According to RPBE//r2SCAN+rVV10, the etch step (*O)3ZrF + HCl(g) → (*O)2ZrClF···*OH (HCl adding across the Zr-O back bond; Zr in place of the reacting Si atom) on α-cristobalite SiO₂(101) slab terminated by 4.9 single Si–OH groups per nm² of surface (1.63 nm² cell) (remark: r2SCAN+rVV10 missed its lab check on barriers) has a ΔETS vs. isolated reactants of 0.28 eV and a backward barrier of 0.41 eV.

At the HSE06-D3(BJ)//r2SCAN+rVV10 level, the reaction O-H* + SiH2Cl2 → O-SiH2Cl* + HCl (first ligand exchange) on hydroxylated wurtzite ZnO(0001), OH_br density = 5.6 nm⁻² (br = bridging) (1.08 nm² cell) (remark: r2SCAN+rVV10 missed its lab check on barriers; the polar slab has an unscreened field; the products lie above the transition state; the saddle covers only part of the step) shows an energy of the transition state above the separated reactants of -1.36 eV.

According to HSE06-D3(BJ)//r2SCAN+rVV10 with a ωB97M-V cluster correction, the reaction Si-H* + SnCl4 → Si-Cl* + SnHCl3 on (110) face of silicon in which every outermost atom carries one hydrogen atom (1.25 nm² cell) (remark: r2SCAN+rVV10 missed its lab check on barriers) has a saddle-point energy relative to the isolated reactants of 1.08 eV.

According to rev-vdW-DF2//r2SCAN+rVV10, the reaction [C6H6N]* + HfCp(NMe2)3 → NMe2* + [C6H6N]Hf(C5H5)(NMe2)2 (HfCp(NMe2)3 = (cyclopentadienyl)tris(dimethylamido)hafnium) at a full inhibitor layer of aniline (bound by aniline + OH* → C6H6N* + H2O; 4.2 per nm²) on amorphous HfO₂ surface bearing 6.7 OH groups per nm² (1.19 nm² cell) (remark: not checked against measurements; from a constrained structure, not a true saddle; one patch of a glass that a learned potential made) has a saddle-point energy relative to the isolated reactants of 2.94 eV and an energy barrier with respect to the adsorbed state of 3.59 eV.

According to optB88-vdW//r2SCAN+rVV10, the reaction RuO4 → RuO3* + O* at a full inhibitor layer of pyrrole (bound by pyrrole → C4H4N* + ½ H2; 4.0 per nm²), less one molecule per cell, on Cu (111), bare (1.48 nm² cell) (remark: not checked against measurements) has a saddle-point energy relative to the isolated reactants of -1.71 eV, an energy barrier with respect to the adsorbed state of 1.05 eV and an ETS(inhibited) − ETS(uninhibited), each at its best site of 0.18 eV.

According to r2SCAN on r2SCAN+rVV10 geometries, the reaction Si-C + HF → Si-F + H-C of one molecule with one Si-C bond in H-containing amorphous SiOCN (11 at.% H, simulated as Si₄₀O₄₀N₁₈C₁₀H₁₄) (lowest found in a search over such bonds) (remark: barely checked against measurements; the glass is a bond-switching model; probably about 0.2 eV too low, to judge by coupled cluster on molecules) has a transition-state energy relative to the gas-phase molecule and pristine glass of 0.66 eV.

According to r2SCAN+rVV10, the reaction Si-O + HCl → Si-Cl + H-O of one molecule with one Si-O bond in fluorosilicate glass (SiOF) with 7% F (modelled as Si36F8O68) (at one 1.59 Å bond picked as typical, with the attacked Si bonded to 1 F and 3 O, and the leaving O to 2 Si at an angle of 153° to the bond) (remark: barely checked against measurements; the glass is a bond-switching model; probably about 0.2 eV too low, to judge by coupled cluster on molecules; the attacked bond doesn't fully break) has a transition-state energy relative to the gas-phase molecule and pristine glass of 1.69 eV and an activation energy Ea from the lowest-energy pre-reaction state at the bond of 2.01 eV.

At the PBE0-D3(BJ) on r2SCAN+rVV10 geometries level, the reaction Si-N + NH3 → Si-NH2 + H-N of one molecule with one Si-N bond in vitreous Si₄O₅N₂ (mean over 3 typical bonds) (remark: barely checked against measurements; a learned potential made the glass; probably about 0.2 eV too low, to judge by coupled cluster on molecules; at some sites the attacked bond doesn't fully break; at some sites a higher saddle may lie on the way) shows a transition-state energy relative to the gas-phase molecule and pristine glass of 2.17 eV.

According to rev-vdW-DF2//r2SCAN+rVV10, the reaction PH3(g) → PH2* + H* (dissociative adsorption) at the two atoms of one dimer (bare Si and bare Si) on clean Si(001)-2x1, one subsurface Sn just under the site (2.36 nm² cell) (remark: r2SCAN+rVV10 missed its lab check on barriers) has an energy of the transition state above the separated reactants of -0.40 eV and a reverse activation barrier Ea(rev) of 1.68 eV.

According to r2SCAN+rVV10, the reaction N-H* + MoCl5 → N-MoCl4* + HCl at a full inhibitor layer of hexafluoroacetylacetone (enol) (bound by Hhfac + NH2* → C5HO2F6* + NH3; 1.7 per nm²) on amorphous Si₃N₄ with 4.3×10¹⁴ cm⁻² NH₂ and 4.3×10¹⁴ cm⁻² NH (1.16 nm² cell) (remark: not checked against measurements; its edge-sharing tetrahedra may be unusually reactive; one patch of a glass that a learned potential made; the slab has a lower form) has a saddle-point energy relative to the isolated reactants of 0.65 eV, an energy barrier with respect to the adsorbed state of 1.31 eV, an ETS(inhibited) − ETS(uninhibited), each at its best site of 1.65 eV, a reaction energy with the products still adsorbed, referenced to the separated reactants of 0.28 eV and a ΔE, separated reactants → separated products of 0.10 eV.

At the HSE06-D3(BJ)//r2SCAN+rVV10 level, the reaction O-H* + Mo(NtBu)2(NMe2)2 → O-Mo(NtBu)2(NMe2)* + HNMe2 (Mo(NtBu)2(NMe2)2 = bis(tert-butylimido)bis(dimethylamido)molybdenum) at a full inhibitor layer of acetylacetone (enol) (bound by Hacac + OH* → C5H7O2* + H2O; 3.6 per nm²), less one molecule per cell, on amorphous Al2O3 with 7.2 OH per nm² (1.11 nm² cell) (remark: not checked against measurements; a lower path may exist; one patch of a glass that a learned potential made; the slab has a lower form) shows a saddle-point energy relative to the isolated reactants of 1.04 eV and an ETS(inhibited) − ETS(uninhibited), each at its best site of 2.24 eV.

At the r2SCAN+rVV10 level, the reaction MoCl5 → MoCl4* + Cl* at a full inhibitor layer of aniline (bound by aniline + OH* → C6H6N* + H2O; 2.7 per nm²) on amorphous TiO₂ surface bearing 4.1 OH groups per nm² (1.46 nm² cell) (remark: not checked against measurements; one patch of a glass that a learned potential made) shows a saddle-point energy relative to the isolated reactants of -1.06 eV, an ETS(inhibited) − ETS(uninhibited), each at its best site of 0.35 eV and a reaction energy with the products still adsorbed, referenced to the separated reactants of -1.99 eV.

According to optB88-vdW//r2SCAN+rVV10, the reaction [C4H9S]* + Ru(tmm)(CO)3 → [C4H9S]Ru(tmm)(CO)2* + CO (Ru(tmm)(CO)3 = tricarbonyl(trimethylenemethane)ruthenium) at a full inhibitor layer of butanethiol (bound by BuSH → C4H9S* + ½ H2; 5.9 per nm²), less one molecule per cell, on bare Mo(110) (1.54 nm² cell) (remark: not checked against measurements; from a constrained structure, not a true saddle; the top may be a constrained point on the way into the layer) has a saddle-point energy relative to the isolated reactants of 1.30 eV.

At the optB88-vdW//r2SCAN+rVV10 level, the reaction Ru(EtCp)2 → C14H17Ru* + H* (by C-H scission; Ru(EtCp)2 = bis(ethylcyclopentadienyl)ruthenium) at a full inhibitor layer of butanethiol (bound by BuSH → C4H9S* + ½ H2; 6.1 per nm²), less one molecule per cell, on Co (0001), bare (1.47 nm² cell) (remark: not checked against measurements; an unconfirmed saddle) shows a saddle-point energy relative to the isolated reactants of 0.81 eV, an energy barrier with respect to the adsorbed state of 1.57 eV and an ETS(inhibited) − ETS(uninhibited), each at its best site of 1.26 eV.

At the ωB97M-V//r2SCAN+rVV10 level, the reaction O-GaEt2* + H2O → O-GaEt(OH)* + C2H6 (co-reactant's ligand exchange; following O-H* + GaEt3 → O-GaEt2* + C2H6; the grafted Ga is bonded to two O of the surface) on amorphous InGaZnO4 with 6.9 OH per nm² (1.16 nm² cell) (remark: r2SCAN+rVV10 missed its lab check on barriers; a lower path may exist; one patch of a glass that a learned potential made) shows an energy of the transition state above the separated reactants of 0.62 eV and an energy barrier of the reverse surface reaction, from adsorbed products of 1.75 eV.

According to optB88-vdW//r2SCAN+rVV10, the reaction [C2H5S]* + HfCp(NMe2)3 → NMe2* + [C2H5S]Hf(C5H5)(NMe2)2 (HfCp(NMe2)3 = (cyclopentadienyl)tris(dimethylamido)hafnium) at a full inhibitor layer of diethyl sulfide (bound by Et2S → C2H5S* + C2H5*; 2.5 per nm²) on Ru (0001), bare (1.57 nm² cell) (remark: not checked against measurements) has a saddle-point energy relative to the isolated reactants of 1.88 eV, an energy barrier with respect to the adsorbed state of 2.98 eV, a reaction energy with the products still adsorbed, referenced to the separated reactants of 0.75 eV and a ΔE, separated reactants → separated products of 1.78 eV.

According to r2SCAN+rVV10, the reaction [C5H7O2]* + MoCl5 → Cl* + [C5H7O2]MoCl4* at a full inhibitor layer of acetylacetone (enol) (bound by Hacac → C5H7O2* + ½ H2; 3.4 per nm²) on bare TiN(100) surface (1.78 nm² cell) (remark: not checked against measurements; from a constrained structure, not a true saddle) has a saddle-point energy relative to the isolated reactants of -0.19 eV.

At the r2SCAN+rVV10 level, the reaction HfI4 → HfI3* + I* at a full inhibitor layer of pyridine (bound by pyridine → C5H4N* + ½ H2; 4.7 per nm²), less one molecule per cell, on bare W(110) (1.48 nm² cell) (remark: not checked against measurements; the inhibitors move aside, over an unknown barrier; the top may be a constrained point on the way into the layer) shows a saddle-point energy relative to the isolated reactants of -1.01 eV and an ETS(inhibited) − ETS(uninhibited), each at its best site of 4.18 eV.

According to PBE0-D3(BJ) on r2SCAN+rVV10 geometries, the reaction Si-O + H2O → Si-OH + H-O of one molecule with one Si-O bond in amorphous ZrSiO4 (at one 1.64 Å bond picked for a low transition state, with the attacked Si bonded to 4 O, and the leaving O to 1 Si and 2 Zr at angles of 100° and 137° to the bond) (remark: barely checked against measurements; a learned potential made the glass; other bonds change too; probably about 0.2 eV too low, to judge by coupled cluster on molecules; the search is unsure in glasses with a metal; the highest of 2 saddles; the attacked bond doesn't fully break) has a transition-state energy relative to the gas-phase molecule and pristine glass of 0.13 eV.

According to HSE06-D3(BJ)//r2SCAN+rVV10, the reaction [C2H3O2]* + Ru(tmm)(CO)3 → [C2H3O2]Ru(tmm)(CO)2* + CO (Ru(tmm)(CO)3 = tricarbonyl(trimethylenemethane)ruthenium) at a full inhibitor layer of acetic acid (bound by AcOH + OH* → C2H3O2* + H2O; 4.5 per nm²), less one molecule per cell, on hydroxylated m-ZrO₂(1̄11), bridging OH coverage 4.5 nm⁻² (1.33 nm² cell) (remark: not checked against measurements; an unconfirmed saddle) has a saddle-point energy relative to the isolated reactants of 1.14 eV and an energy barrier with respect to the adsorbed state of 2.15 eV.

According to PBE0-D3(BJ) on r2SCAN+rVV10 geometries, the reaction Si-O + HF → Si-F + H-O of one molecule with one Si-O bond in amorphous SiO2 with one OH group to six Si (modelled as Si36O75H6) (lowest found in a search over such bonds) (remark: barely checked against measurements; the glass is a bond-switching model; probably about 0.2 eV too low, to judge by coupled cluster on molecules; the attacked bond doesn't fully break) has a transition-state energy relative to the gas-phase molecule and pristine glass of 0.60 eV.

At the r2SCAN+rVV10 level, the reaction MoCl5 → MoCl4* + Cl* on Cu2O(100) with 5.6 bridging OH per nm² (a model of copper's native oxide) (1.43 nm² cell) (remark: this method missed its lab check on barriers; a lower path may exist; a spin crossing wasn't calculated) shows a saddle-point energy relative to the isolated reactants of -2.23 eV.

According to r2SCAN+rVV10, the reaction [C2H3O2]* + Ru(EtCp)2 → EtCp* + [C2H3O2]Ru(EtCp)* (Ru(EtCp)2 = bis(ethylcyclopentadienyl)ruthenium) at a full inhibitor layer of acetic acid (bound by AcOH + OH* → C2H3O2* + H2O; 5.7 per nm²) on wurtzite CoO(0001) with 5.7 bridging OH per nm² (a model of cobalt's native oxide) (1.40 nm² cell) (remark: not checked against measurements; from a constrained structure, not a true saddle) has a saddle-point energy relative to the isolated reactants of 3.83 eV and an energy barrier with respect to the adsorbed state of 4.47 eV.

At the r2SCAN+rVV10 level, the reaction B-N + NH3 → B-NH2 + H-N of one molecule with one B-N bond in amorphous sp²-BN (at one 1.48 Å bond picked for a low transition state, with the attacked B bonded to 3 N, and the leaving N to 3 B at angles of 102° and 143° to the bond) (remark: barely checked against measurements; the glass is a bond-switching model; probably about 0.2 eV too low, to judge by coupled cluster on molecules; the highest of 2 saddles) shows a transition-state energy relative to the gas-phase molecule and pristine glass of -1.13 eV and an activation energy Ea from the lowest-energy pre-reaction state at the bond of 0.23 eV.